We ran DFT (r2SCAN) on Ca$_2$ScPt$_7$P$_3$ in I$\bar{4}$m2, No. 119 and found that its C$_{11}$ is 237 GPa, its C$_{12}$ is 119 GPa, its C$_{13}$ is 124 GPa, its C$_{33}$ is 251 GPa, its C$_{44}$ is 64.1 GPa and its C$_{66}$ is 52.9 GPa. We ran r²SCAN+rVV10 on K2HgZn2Se4 in C2/m and found that its mean Bader charge on potassium atoms is 0.81 e, its mean Bader charge on mercury atoms is 0.48 e, its mean Bader charge on zinc atoms is 0.80 e and its mean Bader charge on selenium atoms is -0.93 e. When K$_2$InPuO$_6$ in Fm$\bar{3}$m, No. 225 is calculated with DFT (r2SCAN), the E(VB) − E(VB−1) in the spin channel of the valence-band maximum is 0.00 eV. When BaZnGaGe$_2$ in I$\bar{4}$m2, No. 119 is calculated with DFT (r2SCAN), the number of electrons in occupied 5p states per Ba atom is 6.0, the Ba 5p-band center vs. E$_F$ (occupied states) is -14.22 eV, the number of electrons in occupied 3d states per Zn atom is 10, the Zn 3d-band center vs. E$_F$ (occupied states) is -7.82 eV, the number of electrons in occupied 4s states per Ga atom is 1.3 and the Ga 4s-band center vs. E$_F$ (occupied states) is -6.39 eV. We ran DFT (r2SCAN) on Ga$_5$Al$_2$ in C2/c, No. 15 and found that its avg. Bader vol. (Ga) is 19.7 Å³ and its avg. Bader vol. (Al) is 13.5 Å³. When LaYIn in P6$_3$/mmc, No. 194 is calculated with DFT (r2SCAN), the electric field gradient (EFG) V$_{zz}$ at indium nuclei is 2.37 ×10²¹ V/m², the η of the EFG at In is 0.00, the unsigned quadrupole coupling constant (QCC) of In is 44.3 MHz and the highest pure quadrupole resonance frequency of indium is 7.38 MHz. We ran DFT (r2SCAN) on Ca$_2$Au$_3$Si in Pmm2, No. 25 and found that its C$_{11}$ is 63.2 GPa, its C$_{12}$ is 42.9 GPa, its C$_{13}$ is 46.0 GPa, its C$_{22}$ is 163 GPa, its C$_{23}$ is 78.4 GPa and its C$_{33}$ is 153 GPa. When C$_{22}$H$_{34}$Cu$_2$I$_2$O$_4$S$_4$ in C2/m, No. 12 is calculated with r²SCAN+rVV10, the ΔE(VB1–VB2) is 0.13 eV. When Na$_6$NiO$_4$ in Cc, No. 9 is calculated with r²SCAN+U shifted to the HSE06 gap, the refractive index at 589 nm at 15° to the c axis is 1.75, the b-axis refractive index at 589 nm is 1.82 and the 589 nm refractive index along an indicatrix axis inclined at 15° to a is 1.88. We ran r²SCAN+rVV10 on BSeF in R3m and found that its electric field gradient (EFG) V$_{zz}$ at boron nuclei is -0.61 ×10²¹ V/m², its η of the EFG at B is 0.00, its unsigned quadrupole coupling constant (QCC) of B is 0.601 MHz, its highest pure quadrupole resonance frequency of boron is 0.300 MHz, its electric field gradient (EFG) V$_{zz}$ at selenium nuclei is -26.1 ×10²¹ V/m² and its η of the EFG at Se is 0.00. We ran r²SCAN+U on double perovskite Ca$_2$CrMoO$_6$ and found that its C$_{46}$ is -2.1 GPa. We ran r²SCAN+rVV10 on C$_6$H$_{12}$Br$_2$N$_4$NiO$_2$ in P2$_1$/c, No. 14 and found that its C$_{11}$ is 26.7 GPa, its C$_{12}$ is 13.1 GPa, its C$_{13}$ is 8.0 GPa, its C$_{22}$ is 26.2 GPa, its C$_{23}$ is 16.3 GPa and its C$_{33}$ is 18.9 GPa.